clean (11-20) surface of the 4H polytype of SiC, C atom (bonded to H and 2 C, and to Si of the surface; one of 2 alike) of intact adsorbed aniline, adsorbed at an areal density of 0.93/nm² by PBEsol ΔSCF on r²SCAN+rVV10 geometries (remark: not checked against measurements) → C 1s XPS binding-energy shift w.r.t. C bonded to H and 2 C in gas-phase benzenamine, averaged over 2 such atoms -0.29 eV
O diffusion into the Al/Ni-terminated NiAl(110) surface, 5.7 O/nm² (4/cell), weakest-bound adatom, surface → subsurface (≤ 2.15 Å deep), most stable site of each, rest on the surface by r²SCAN+rVV10 on rescaled rev-vdW-DF2 geometries (remark: not checked against measurements; metastable, as a structure with another adatom moved lies lower; the saddle leads to a state with another adatom moved) → energy barrier for the entire pathway, neglecting zero-point vibrational energy 1.95 eV
Ni2Al3 [P-3m1], P bound to the Ni vacancy, P coordination: 8 Al + 3 Ni, vacancy E_f included, P ref.: PH3 with H2 evolved, Ni ref.: pure element by PBEsol on rescaled r²SCAN geometries (remark: not checked against measurements) → E_sol (no ZPE) 1.81 eV, ZPE-corrected solution energy (ZPE from r2SCAN) 1.61 eV
wurtzite ZnO, complex formed by a nitrogen substitutional on oxygen and a sulfur substitutional on oxygen, charge 0, spin 1/2, about Cs symmetry, nucleus: N with 4 Zn at 1.97 to 1.98 Å, part of the defect and with the most spin by HSE06 → smallest-magnitude principal value of the ¹⁴N hyperfine tensor -9.51 MHz, nitrogen-14 hyperfine interaction tensor eigenvalue with the middle absolute value -9.68 MHz, principal ¹⁴N hyperfine coupling constant of largest magnitude 85.9 MHz, core-polarization correction to the ¹⁴N Fermi-contact hyperfine coupling -32.9 MHz
AlN(0001), with three F for every four top Al atoms, surface Al atom (bonded to F and 3 N; 1.7 Å below the adsorbate-free surface's top heavy atom; one of 2 alike) beside reacted InMe3 (split into C2H6In (on Al and F) and CH3 (on Al)), coverage 1.00 per nm² by r²SCAN ΔSCF on r²SCAN+rVV10 geometries (remark: its lab check passed, but had no case like this; the slab has an unscreened polarization field; other products may be lower) → screening component of the substrate-referenced aluminum 2p3/2 binding-energy shift 0.43 eV
amorphous In-Ga-Zn-O (In:Ga:Zn = 2:3:1), metal with a share of the trapped electrons at an O vacancy holding one H (charge -1; with two electrons trapped on metals) by HSE06 ΔSCF on r²SCAN geometries (remark: not checked against measurements; a learned potential made the glass; some sites may ionize in a larger cell; some sites aren't minima in HSE06; some sites include a lasting rearrangement of the glass; most sites are probably less stable than at charge +1) → 1-sigma scatter of the Ga 2p core-electron binding energy shift (ΔCEBE) across 24 sites where the atom concerned is gallium 0.31 eV, 1-sigma scatter of the In 3d core-electron binding energy shift (ΔCEBE) across 26 sites where the atom concerned is indium 0.27 eV
reaction 1/2 [RuF5]2(g) + 7/4 Si2H6(g) → RuSi(s) + 5/2 SiH2F2(g) + 11/4 H2(g) by rev-vdW-DF2 (remark: this method missed its lab check, putting depositions too far uphill) → electronic contribution to the reaction energy -11.24 eV, Gibbs free energy of reaction at 200 °C and 1 bar partial pressure of each gas -12.98 eV, Gibbs free energy of reaction at 300 °C and 1 bar partial pressure of each gas -13.32 eV, Gibbs free energy of reaction at 400 °C and 1 bar partial pressure of each gas -13.66 eV
HI adsorbed on Mo/Si-terminated tetragonal MoSi2(110) by optB88-vdW//rev-vdW-DF2 (remark: the same calculation in rev-vdW-DF2 missed its lab check) → adsorption energy E_ads (negative = bound) -0.81 eV
a free-standing (001) film of 6 cation layers cut from polar orthorhombic (Pca21) Hf0.5Zr0.5O2, polar axis c, Hf and Zr in alternate planes, 1×2 cell, with 2 × (OH⁻ added on the positive face and H⁺ added on the negative face), doped with 1 N for O and 1 F for O per 53 Å² cell, dopants in the outermost cation layer at the polarization's negative face by PBEsol on r²SCAN+rVV10 geometries (remark: not checked against measurements; sensitive to the arrangement of H) → ΔE_vac(doped) − ΔE_vac(undoped) with ΔE_vac taken as positive minus negative polar face -0.83 eV
the gas-phase protolysis RuH2(O)F2 + H2 → RuH3(O)F + HF by PW6B95-D3(BJ) on a saddle from the learned potential OrbMol-v2 (remark: not checked against measurements; DFT didn't confirm this saddle; a species has a lower, rearranged form) → singlet TS electronic energy with respect to the isolated reactants 111.1 kJ/mol
gaseous BBr3(PMe3), name: tribromo(trimethylphosphine)boron by CCSD(T)//ωB97X-D3(BJ) (remark: not checked against measurements) → ionization energy without geometry relaxation 9.36 eV, adiabatic ionisation potential (AIP) 8.92 eV, AEA to a weakly bound anionic complex of fragments 0.46 eV, vertical detachment energy (VDE) of the anion as a loosely bound fragment complex 3.19 eV
(0001)-oriented β-Si3N4 with 6.0 NH2 and 6.0 NH surface species per nm², loss peak (mostly the antisymmetric C-H stretch of CH3 bonded to C) in the infrared difference spectrum (after less before, reacting groups only, field normal to the surface, 20 cm-1 line width) of the step N-Hf(NH2)(NEtMe)2* + NH3 → N-Hf(NH2)2(NEtMe)* + HNEtMe (earlier: Hf(NEtMe)4 binds at N-H and loses NEtMe as HNEtMe, then NH3 replaces the grafted group's NEtMe with NH2, releasing HNEtMe), simulation cell of 1.5 nm² by r²SCAN+rVV10 (remark: such values missed their lab check in r2SCAN+rVV10; the product may have lower forms) → ν̃_harm 3085 cm^-1
clean TiN(100), reaction WCl5 → WCl4* + Cl* (dissociative adsorption), surface supercell of 1.16 nm² by rev-vdW-DF2//r²SCAN+rVV10 (remark: r2SCAN+rVV10 missed its lab check on barriers; its electronic state is in doubt) → activation energy with respect to the adsorbed reactant 0.92 eV, energy of the transition state above the separated reactants -4.26 eV, backward reaction barrier 0.99 eV
Si dangling bond (backed by two C and one N) with added OH near the interface of nitrided SiO2 on 4H-SiC(11-20), d = 0.7 Å into 4H-SiC from interface 2 by HISS (remark: one site in one model; shallow levels aren't counted; a lower structure may be missing; its depth differs with its charge) → energetically favored charge state across the whole 4H-SiC bandgap 0.00 e
the aqueous oxidation of the Ge-H bond of GeH2(GeH3)-H (a cluster model of germanium) by H2O2 with F⁻, 3 further explicit waters, etchant at 1 mol/L, its parts already together, one-step oxidation by LC-ωPBE-D3(BJ)/SMD//B3LYP-D4 (remark: this method missed its lab check; the change with temperature is unreliable; B3LYP-D4 and ωB97M-V disagree, so the saddle may be misplaced; ωB97M-V's barriers for Ge and SiGe are far above those from measured etch rates) → lg(k/s⁻¹) per bond from Eyring theory at 80 °C and c(preassociated etchant) = 1 mol/L -16.7
bare Rh(111), C atom (in a molecule with no bond to the surface; bonded to 3 H and C; one of 3 alike) of intact adsorbed GaEt3, coverage 1.01 per nm² by r²SCAN ΔSCF on r²SCAN+rVV10 geometries (remark: its lab check passed, but had no case like this; at best metastable, as a reacted form is lower; a charge-transfer final state, so the main line may lie higher) → C 1s binding energy (referenced to the Fermi level, calibrated to one measured line) 284.42 eV